Calculated properties

Q: What does DFT-r2SCAN give for MgPd6In5 [Cmmm]?
A: The L* (CIELAB colour) is 72, the redness (a*) is 18, the CIELAB b* is 9 and the chroma C* is 20.

Task: estimate the DFT-r2SCAN result for Sr2Pt4AgGa3 [P-4m2, tetragonal].
Answer: L* (CIELAB colour) 80, redness (a*) 0.00, CIELAB b* 7 and chroma C* 7

Q: What does DFT-r2SCAN give for ZrRh3Al2 [P4/mmm]?
A: The L* (CIELAB colour) is 78, the redness (a*) is -1, the CIELAB b* is 8 and the chroma C* is 8.

Q: What does DFT-r2SCAN give for Pd3AgB [Amm2]?
A: The L* (CIELAB colour) is 78, the redness (a*) is -1, the CIELAB b* is 6 and the chroma C* is 6.

Task: estimate the DFT-r2SCAN result for La2Al17 [R-3m, rhombohedral].
Answer: L* (CIELAB colour) 92, redness (a*) -1, CIELAB b* 2 and chroma C* 2

Q: What does r2SCAN+rVV10 give for SrCuSn2Se4 [Cmcm]?
A: The L* (CIELAB colour) is 67, the redness (a*) is -3, the CIELAB b* is -8 and the chroma C* is 9.

Task: estimate the DFT-r2SCAN result for Co2Al [Cmcm].
Answer: L* (CIELAB colour) 76, redness (a*) 0.00, CIELAB b* 5 and chroma C* 5

Task: estimate the DFT-r2SCAN result for MgRh2Cu [C2/m, monoclinic].
Answer: L* (CIELAB colour) 84, redness (a*) -1, CIELAB b* 5 and chroma C* 5

Task: estimate the DFT-r2SCAN result for Sc3Sn5 [Fddd, orthorhombic].
Answer: L* (CIELAB colour) 79, redness (a*) 0.00, CIELAB b* 2 and chroma C* 2

Task: estimate the DFT-r2SCAN result for La5Ru2Ga [I4/mcm].
Answer: L* (CIELAB colour) 83, redness (a*) 0.00, CIELAB b* 3 and chroma C* 3

Task: estimate the r2SCAN+rVV10 result for K2TlSeS [P21/m, monoclinic].
Answer: L* (CIELAB colour) 49, redness (a*) 19, CIELAB b* 4 and chroma C* 19

Task: estimate the DFT-r2SCAN result for Y3Au8Al3 [C2/m, monoclinic].
Answer: L* (CIELAB colour) 82, redness (a*) 1, CIELAB b* 7 and chroma C* 7

Task: estimate the DFT-r2SCAN result for Ba3Pd4In4 [Immm].
Answer: L* (CIELAB colour) 73, redness (a*) 9, CIELAB b* -6 and chroma C* 11

Q: What does DFT-r2SCAN give for Ba2Pd4PtSn3 [P-4m2, tetragonal]?
A: The L* (CIELAB colour) is 78, the redness (a*) is -3, the CIELAB b* is 10 and the chroma C* is 11.

Q: What does DFT-r2SCAN give for YMg2Pt9 [P4/mmm, tetragonal]?
A: The L* (CIELAB colour) is 81, the redness (a*) is -3, the CIELAB b* is -6 and the chroma C* is 7.

Task: estimate the r2SCAN+rVV10 result for Ni2PtTe6 [C2/m, monoclinic].
Answer: L* (CIELAB colour) 85, redness (a*) -1, CIELAB b* 5 and chroma C* 5

Task: estimate the DFT-r2SCAN result for Rh2CrGa [I4/mmm, tetragonal].
Answer: L* (CIELAB colour) 82, redness (a*) -2, CIELAB b* 7 and chroma C* 7

Task: estimate the DFT-r2SCAN result for Ag2Au9Zn4 [P-3m1].
Answer: L* (CIELAB colour) 93, redness (a*) -3, CIELAB b* 8 and chroma C* 9

Q: What does DFT-r2SCAN give for polydymite (trinickel tetrasulfide)?
A: The L* (CIELAB colour) is 79, the redness (a*) is 3, the CIELAB b* is 7 and the chroma C* is 7.

Q: What does DFT-r2SCAN give for NiRhZn3 [Cmcm, orthorhombic]?
A: The L* (CIELAB colour) is 80, the redness (a*) is -1, the CIELAB b* is 6 and the chroma C* is 6.

Task: estimate the DFT-r2SCAN result for SrIn5Ga [P4/mmm, tetragonal].
Answer: L* (CIELAB colour) 89, redness (a*) 0.00, CIELAB b* 1 and chroma C* 1

Q: What does DFT-r2SCAN give for Zr2Ir3PtSi4 [P-4m2]?
A: The L* (CIELAB colour) is 75, the redness (a*) is 3, the CIELAB b* is 1 and the chroma C* is 3.

Task: estimate the DFT-r2SCAN result for Ti2AlSn [P4/mmm, tetragonal].
Answer: L* (CIELAB colour) 73, redness (a*) 1, CIELAB b* 1 and chroma C* 2

Task: estimate the DFT-r2SCAN result for Hf4Bi2AsP [P-3m1].
Answer: L* (CIELAB colour) 72, redness (a*) 1, CIELAB b* -1 and chroma C* 2

Q: What does DFT-r2SCAN give for Y2Pt4SnGe3 [P-4m2, tetragonal]?
A: The L* (CIELAB colour) is 74, the redness (a*) is 5, the CIELAB b* is 7 and the chroma C* is 8.

Task: estimate the DFT-r2SCAN result for Ag3InGa2 [Pmmn, orthorhombic].
Answer: L* (CIELAB colour) 90, redness (a*) 0.00, CIELAB b* 0.00 and chroma C* 0.00

Task: estimate the DFT-r2SCAN result for La6Ga2N [C2/m].
Answer: L* (CIELAB colour) 80, redness (a*) -2, CIELAB b* 0.00 and chroma C* 2

Q: What does DFT-r2SCAN give for ZrPdSi [P21/m, monoclinic]?
A: The L* (CIELAB colour) is 78, the redness (a*) is 0.00, the CIELAB b* is 3 and the chroma C* is 3.

Q: What does DFT-r2SCAN give for Ca2Au4Zn3Ge [P-4m2]?
A: The L* (CIELAB colour) is 89, the redness (a*) is -1, the CIELAB b* is 2 and the chroma C* is 2.

Q: What does DFT-r2SCAN give for Ca2ScMgO [P4/mmm]?
A: The L* (CIELAB colour) is 72, the redness (a*) is -3, the CIELAB b* is 6 and the chroma C* is 7.

Q: What does DFT-r2SCAN give for Y6Au2Al [Immm, orthorhombic]?
A: The L* (CIELAB colour) is 78, the redness (a*) is 2, the CIELAB b* is 5 and the chroma C* is 5.

Q: What does DFT-r2SCAN give for Y4Ge2SeS [P2/m, monoclinic]?
A: The L* (CIELAB colour) is 65, the redness (a*) is 3, the CIELAB b* is 1 and the chroma C* is 3.